{"compound": "CuBSe2", "space_group": "#12", "method": "AM05", "average DOS within approximately ±0.4 eV of the Fermi level [states/eV per atom]": 0.212}
{"compound": "Pt-Ga-Al compound PtGaAl4", "space_group": "#141", "method": "GGA-PBEsol", "average DOS within approximately ±0.4 eV of the Fermi level [states/eV per atom]": 0.233, "GH [GPa]": 55.36, "VRH Young's modulus [GPa]": 141.1, "elastic modulus C11 [GPa]": 150.1, "elastic modulus C12 [GPa]": 80.46, "elastic modulus C13 [GPa]": 77.32}
{"compound": "Au12InSi", "space_group": "R-3", "method": "HSEsol", "average DOS within approximately ±0.4 eV of the Fermi level [states/eV per atom]": 0.219}
{"compound": "Al2Cu2PtRhTi2", "space_group": "#115", "system": "neutral Rh_Al center, 32-atom supercell", "method": "HSE", "average DOS within approximately ±0.4 eV of the Fermi level [states/eV per atom]": 0.466}
{"compound": "zirconium selenide (Zr2Se)", "space_group": "#194", "system": "Te_Se center, 1/8 substitution", "method": "GFN1-xTB (tight binding)", "remark": "doubtful: it relaxed to a cell whose proportions differ from the given one's by over 8%", "average DOS within approximately ±0.4 eV of the Fermi level [states/eV per atom]": 4.271}
{"compound": "tantalum copper germanide (TaCuGe2)", "space_group": "#129", "system": "neutral Ge_Cu center, 32-atom supercell", "method": "HSE", "average DOS within approximately ±0.4 eV of the Fermi level [states/eV per atom]": 0.278}
{"compound": "Nb3Ta3As2P4", "space_group": "#44", "system": "neutral Vac_P center (site 1 of 4), 48-atom supercell", "method": "r²SCAN", "average DOS within approximately ±0.4 eV of the Fermi level [states/eV per atom]": 0.263}
{"compound": "orthorhombic NiTiSi", "system": "neutral Vac_Ti center, 24-atom supercell", "method": "LDA", "average DOS within approximately ±0.4 eV of the Fermi level [states/eV per atom]": 0.703}
{"compound": "TiHf3SSe7", "space_group": "#156", "system": "neutral Vac_Se center (site 2 of 7), 36-atom supercell", "method": "rVV10", "average DOS within approximately ±0.4 eV of the Fermi level [states/eV per atom]": 0.401}
{"compound": "Fe13Ge3", "space_group": "Pm-3m", "system": "Mo substituting for Fe (site 1 of 4), 1 in 26", "method": "WC", "average DOS within approximately ±0.4 eV of the Fermi level [states/eV per atom]": 0.941, "degree of spin polarisation around EF [%]": 11.49, "total spin moment per cell [μ_B]": 42.59, "largest single-site spin moment (m_max) [μ_B]": 2.437}
{"compound": "strontium zinc aluminum silicide (Sr4Zn2AlSi5)", "space_group": "#187", "system": "neutral Sr_i center, 36-atom supercell", "method": "GGA-PBEsol", "average DOS within approximately ±0.4 eV of the Fermi level [states/eV per atom]": 0.383}
{"compound": "palladium indium antimonide (Pd2InSb)", "space_group": "#187", "system": "Mg_In center, 1/8 substitution", "method": "N12", "average DOS within approximately ±0.4 eV of the Fermi level [states/eV per atom]": 0.493}